Q: What does r2SCAN meta-GGA give for SiP2O7 [P63/m]?
A: The TDDFT absorption depth at 30.4 nm is 21.6 nm, the TDDFT absorption depth at 58.4 nm is 6.9 nm, the TD-DFT reflectivity R at λ = 30.4 nm is 0.91 % and the TD-DFT reflectivity R at λ = 58.4 nm is 12.6 %.

Q: What does r2SCAN meta-GGA give for a (100)-oriented surface of CoGeS [P21/c, No. 14] (NSP calculation)?
A: The E_vac − E_VBM is 4.4 eV.

Task: estimate the r2SCAN meta-GGA result for Y2NiZnSi2 [P-6m2, No. 187] (spin-orbit: if heavy).
Answer: minimum over directions of the phonon-limited resistivity ρ at 300 K (r2SCAN, with SOC correction if any) 38.75 μΩ cm, r2SCAN electrical resistivity anisotropy ratio (max/min, including any SOC correction) 2.17, phonon-limited resistivity at 77 K from the Ziman formula (r2SCAN, including any spin-orbit correction) 7.29 μΩ cm, temperature coefficient of the phonon-limited resistivity at 300 K (r2SCAN, with any spin-orbit correction) 0.367 % per K, r2SCAN Drude scattering time τ of electrons at 300 K, including any SOC correction 7.3 fs and plasma energy ħω_p calculated with r2SCAN, including any SOC shift 3.77 eV

Task: estimate the r2SCAN meta-GGA result for K6Si10O23 [Amm2, No. 38].
Answer: formation enthalpy -2.8 eV atom⁻¹

Task: estimate the HSE06 hybrid DFT result for NdBiAl2O6 [Imm2] (remark: 4f levels left out).
Answer: theoretical bandgap 4.1 eV

Q: What does r2SCAN meta-GGA give for Ca3Ga2O6 [P21] (gap: HSE06, wavelength: 205, thickness: 500)?
A: The theoretical Kane energy parameter of the lowest vertical band-to-band transition is 0.00 eV.

Q: What does r2SCAN meta-GGA give for MnGa2 [P4/mmm, No. 123]?
A: The ρ_calc is 6.59 g/cm^3, the energy above the convex hull of competing phases is 20 meV atom⁻¹, the cohesive energy Ec is 3.13 eV atom⁻¹ and the Fermi-level density of states is 0.50 per eV per atom.

Task: estimate the r2SCAN meta-GGA result for La2NiP [Cmcm, No. 63].
Answer: cell volume per atom 27 Å³/atom